aluminium nitride (AlN), substitutional K impurity at the Al site, charge +1, spin 3/2, about C3v symmetry, nucleus: N with 3 Al at 1.82 to 1.83 Å and 1 K at 2.39 Å, 3.78 Å from the atom with the most spin | PBEsol on HSE06 geometries (remark: a state with opposed spins is lower; the ground state is unsure) | a_iso(¹⁴N): 1.50 MHz | dipolar hyperfine coupling T of ¹⁴N (A∥ = A_iso + 2T): 3.59 MHz | quadrupolar coupling constant CQ for nitrogen-14: 1.03 MHz | spin density integrated over the atom's Voronoi cell: 0.225 electrons
substitutional nitrogen (N_O) near the interface in an amorphous HfO2-on-In3GaZn2O8 stack, both layers amorphous, in the amorphous In3GaZn2O8, 0.5 Å away from interface 1 | r2SCAN (remark: one site in one model; a metastable level in HSE06; the glass itself may hold the carrier; includes a wider rearrangement of the stack; the same calculation in HSE06 missed its lab check) | (+3/+2) charge transition level above the a-In3GaZn2O8 VBM: 0.89 eV | (+2/+1) charge transition level above the a-In3GaZn2O8 VBM: 0.67 eV
bare Mo(110) surface, Cl atom (in Cl4Ta; bonded to Ta, and to 2 Mo of the surface; one of 2 alike) of the adsorbed product of the step TaCl5 → TaCl4* + Cl*, θ = 0.89 nm⁻² | RPBE ΔSCF on r2SCAN+rVV10 geometries (remark: not checked against measurements; the product may have lower forms) | ΔEB(Cl 2p3/2) + Φ(adsorbate-free surface), relative to the average over 5 Cl bonded to Ta in gaseous TaCl5: -2.17 eV
Zn2SnO4 (P4122) with Zr on 12.5% of the Sn sites (1.5×10²¹ cm⁻³), periodic array of neutral dopants, at the undoped r2SCAN lattice, no spin-orbit coupling | r2SCAN (remark: not checked against measurements) | VBM shift upon doping, with host-core alignment: -0.011 eV | unfolded weight at the valence band edge Ev: 99 % | zirconium character of the valence band edge: 0.1 % | host-core-aligned shift of the conduction band minimum (CBM) with doping: 0.171 eV | retained spectral weight at the conduction band minimum (CBM): 93 % | projection of the CBM state onto Zr: 0.7 %
Br adsorbed on clean InP(110), coverage 10.9 nm⁻², reaction 1/2 Br2(g) → Br(surface), 1.47 nm² surface cell | rev-vdW-DF2//r2SCAN+rVV10 (remark: r2SCAN+rVV10 missed its lab check on metals; a rebuilt layer, which a real surface needn't reach) | cumulative average reaction energy up to this coverage, starting from zero: -1.30 eV | mean ΔE_rxn from 8.2 nm⁻² up to this coverage: -0.94 eV
non-crystalline In–Ga–Zn oxide with [In]:[Ga]:[Zn] = 4:1:1, O atom (bonded to 4 In; 3.85 Å from the defect) at interstitial H (charge -1; as H on metal; nearest metals Ga at 1.6 Å, In at 2.8 Å, In at 3.1 Å, In at 3.3 Å and Ga at 3.3 Å) | HSE06 on r2SCAN geometries (remark: such values missed their lab check; a learned potential made the glass; usually not the lowest form at this charge) | NQCC C_Q for ¹⁷O: 2.01 MHz
bare Ge(100), with buckled dimers (p(2×2)), intact adsorbed H2O, coverage 0.78 per nm² | r2SCAN on r2SCAN+rVV10 geometries | adsorbate-induced vacuum level shift relative to the adsorbate-free surface: -0.46 eV
short-circuited capacitor of (001)-oriented monoclinic Hf0.5Zr0.5O2 (space group P21/c) with (110)-oriented iridium electrodes, 8 cation planes thick, ordered alloy, clamped to the polar phase's lattice, twofold axis a along the polar phase's long axis, fcc Ir strained to fit the film, abrupt single-domain model | r2SCAN+rVV10 (remark: not checked against measurements) | out-of-plane zero-field polarization of the structure at the film center, relative to cubic fluorite: 0.0 μC/cm² | electric flux density D at mid-thickness of the film: 0.0 μC/cm² | through-thickness strain in the middle of the film relative to bulk strained to the same in-plane lattice: 0.2 %
solid phase of CdBr2, layered P63mc structure, 2 f.u. per primitive cell | r2SCAN+rVV10//rev-vdW-DF2 (remark: the same calculation in rev-vdW-DF2 missed its lab check on differences between like compounds; melting and decomposition are ignored) | log10 vapour pressure (Pa) at 25 °C: -17.1 | log10 vapour pressure (Pa) at 350 °C: -1.1 | log10 vapour pressure (Pa) at 400 °C: -0.1 | log10 vapour pressure (Pa) at 450 °C: 0.9 | subl. temp. (VP = 1 mmHg): 806 K
GaN(10-10) with every top-layer Ga capped by one OH group and every top-layer N capped by one H, recoil ejection of OH from the surface, OH recoiling as a unit along the outward normal, bound to the surface by 1 O–Ga bond, its O initially 0.48 Å below the uppermost atom, 0.99 nm² supercell at 0 K | r2SCAN molecular dynamics (remark: not checked against measurements) | residual outward E_trans of escaped OH (est., E_recoil = 5.243 eV): 0.14 eV | residual outward E_trans of escaped OH (est., E_recoil = 7.191 eV): 2.16 eV
the gas-phase silylation Ta((CH3)3CN)(N(CH3)2)3 + SiH2Cl2 → Ta((CH3)3CN)(N(CH3)2)2(SiHCl2) + HN(CH3)2 | PBE0-D3(BJ)//ωB97X-D3(BJ) (remark: not checked against measurements) | heat of reaction ΔH at 298 K: 43.9 kJ mol⁻¹
amorphous InZnO_x (In/Zn = 1/1), O atom (neighbours Zn at 1.98 Å (which has 4 O), In at 2.15 Å (5 O), In at 2.16 Å (5 O), Zn at 2.20 Å (5 O)), defect-free, melt-quenched sample 6, broadened by 1 eV, energy scale aligned to the experimental peak of ZnO | LAK with a full core hole on r2SCAN geometries (remark: not checked against measurements; a learned potential made the glass) | maximum cross-section σ_max of the 1st of 2 O K-edge absorption peaks: 0.67 Mb | oxygen K-edge photoabsorption cross section at peak 2 of 2: 0.99 Mb
amorphous In-Zn oxide (In:Zn = 5:1), In atom (bonded to 5 O; 3.97 Å from the defect) at an O vacancy holding two H (charge 0; as two H on metals; the missing O was bonded to 3 In; nearest metals In at 1.8 Å, In at 2.3 Å, In at 2.4 Å, In at 3.1 Å and In at 3.3 Å) | r2SCAN (remark: not checked against measurements; a learned potential made the glass; with the core hole its sign may differ) | initial-state indium 1s core-electron binding energy minus its mean value in the film without defects: 0.15 eV | In 1s BE shift (initial state only, same atom, defective minus pristine): -0.12 eV
first transition state for oxidising the Si-Si bond of the cluster SiF3-SiH2F (modelling silicon) with HO2⁻ in water, 3 further explicit waters, etchant at 1 mol/L, multistep oxidation; at this point: Si-O forms and 2 H transfers | ωB97M-V/SMD//B3LYP-D4 | Si–Si(leaving group) Wiberg bond index: 0.89 | q_IAO(central Si): 1.63 e | leaving Si atom charge (IAO): 0.85 e | Wiberg bond index (WBI) for the incipient Si–O bond: 0.23
transition state of the gas-phase ligand exchange TiCpCl3 + AlCl3 → TiCl4 + AlCpCl2, singlet pathway | ωB97X-D3(BJ) | imaginary frequency magnitude: 74 cm^-1 | d(H–Al) of the additional bond between the reactants: 2.18 angstrom | MBO of the extra H–Al bond between the two reactants: 0.13 | sum of Hirshfeld charges on the atoms of the first reactant: 0.17 e
surface-hydroxylated (0001) α-Al2O3 (areal density of bridging OH = 15.3 nm⁻²), C atom (in a molecule with no bond to the surface; bonded to H, C and N; one of 2 alike) of intact adsorbed 1,3-dimethylimidazol-2-ylidene, θ = 0.73 nm⁻² | r2SCAN ΔSCF on r2SCAN+rVV10 geometries | C 1s core ionization energy (relative to the vacuum level of the surface with no adsorbate, calibrated using one experimental peak): 290.64 eV
Ru(0001) surface step CH3OH(a) → CH2OH(a) + H(a) (1.9 MeCp/nm² preadsorbed), surface cell area 1.59 nm² | RPBE//rev-vdW-DF2 | activation barrier relative to the adsorbed reactant: 0.88 eV | Ea,rev (from separately adsorbed products): 0.81 eV
Cl-doped 2H-MoSe2 (P63/mmc) with 1% of Se sites substituted (3.2×10²⁰ cm⁻³), bulk layered host, neutral dopants in periodic supercell geometry, lattice held at undoped r2SCAN+rVV10 values, site sym. 3m, w/o SOC | r2SCAN on r2SCAN+rVV10 geometries (remark: not checked against measurements; another form is close in energy, and other methods may prefer it) | rigid-band Fermi level above the CBM of the pristine host at the same electron density: 0.083 eV | rigid-band density of states at the Fermi level of the undoped host at the same electron concentration: 6.1e+21 per eV per cm³
ferroelectric orthorhombic hafnium dioxide, substitutional F impurity at the O site complexed with a substitutional La impurity at the Hf site, charge -1, spin 1/2, on the O site with 3 Hf at a mean 2.10 Å, about C1 symmetry, nucleus: Hf with 7 O at 2.05 to 2.25 Å, 3.14 Å from the atom with the most spin | DD-PBE0 on HSE06 geometries (remark: hardly checked against measurements for such a metal; this charge is never the stable one; the electron may be partly the host's own; the orbital term is left out, and may be large; the isotropic part lacks core polarization) | Hf-177 isotropic HFCC: 1.84 MHz | axial part (A∥ − A_iso)/2 of the ¹⁷⁷Hf hyperfine tensor: 8.67 MHz
hydroxylated MgO(111), with 13.1 bridging OH per nm², band of the O-H stretch of hydrogen-bonded OH bonded to three Mg (3 modes per cell) at the reacting site after the step O-H* + HfCl4 → O-HfCl3* + HCl, 0.9 nm² cell | r2SCAN+rVV10 (remark: such values missed their lab check in r2SCAN+rVV10; the product may have lower forms) | ω_harm (lowest mode of the band): 3711 cm^-1 | harmonic frequency ω of the band's highest-frequency mode: 3723 cm^-1 | harmonic vibrational frequency for an electric field normal to the surface: 3722 cm^-1 | harmonic frequency ω as probed by a surface-parallel IR field: 3713 cm^-1
the aqueous cleavage of the Ge-Ge bond of GeH(GeH3)(OH)-GeH3 (a cluster model of germanium) by water (helped by NH3), 3 further explicit waters, etchant at 1 mol/L, associative path | PBE0-D3(BJ)/SMD//B3LYP-D4 (remark: this method missed its lab check; the change with temperature is unreliable; ωB97M-V's barriers for Ge and SiGe are far above those from measured etch rates) | log10(k_Eyring/s⁻¹) per bond at 80 °C with 1 mol/L etchant: -4.6
W at the Σ7 (321)[-111] symmetric tilt grain boundary in fcc Cu, substituting for Cu, 1.05 solute atoms per nm² | r2SCAN | minimum W-Cu distance: 2.53 angstrom | net Bader charge of the W solute atom: 0.63 e | change in grain boundary normal expansion with respect to the clean boundary: 0.00 angstrom
gas-phase silylation Rh(Me-amd)(CO)2 + SiH4 → Rh(SiH3)(CO)2 + HMe-amd, HMe-amd: N,N'-dimethylacetamidine, Me-amd: N,N'-dimethylacetamidinate | PBE0-D3(BJ)//ωB97X-D3(BJ) (remark: not checked against measurements; DFT didn't confirm the whole path; the saddle lies below the separated products; part of the path wasn't followed, so the barrier may be higher) | ΔH‡ (298 K, singlet, vs. separated reactants): 50.2 kJ mol⁻¹
gallium(III) arsenide (GaAs), Ga-on-As antisite defect complexed with Li in an interstitial position, charge -1, C3v symmetry, local vibrational mode: the highest of 3, mainly a stretch of Ga-Li | r2SCAN | fractional contribution of the defect's lithium atom to the kinetic energy of the mode: 0.85 | kinetic energy distribution (KED) fraction for one gallium atom 2.43 Å from the defect's lithium: 0.10 | vibration angle of the defect's Li atom from a ⟨111⟩ direction: 2 degrees